Computed values

Calculations on Hg2ZnGeTe4 (No. 121) with HSE06 hybrid DFT yield a computed band gap of 0.53 eV.